formula; space group; system; theory; result
galena (PbS); Fm-3m; Bi on Pb's site; r2SCAN+rVV10; Bader charge of the Bi atom in charge state +1 1.36 e
cubic AlGa3P4; P-43m, no. 215; bismuth replacing gallium (BiGa), chemically ordered alloy; r²SCAN; "Bader charge of the Bi atom in charge state +2 0.81 e; Bader charge of the Bi atom in charge state +1 0.82 e; Bader charge of the Bi atom in charge state 0 0.83 e"
luzonite Ga3AlAs4; P-43m; Bi on Al's site, an ordered alloy; r²SCAN; "Bader charge of the Bi atom in charge state +2 0.61 e; Bader charge of the Bi atom in charge state +1 0.66 e; Bader charge of the Bi atom in charge state 0 0.70 e"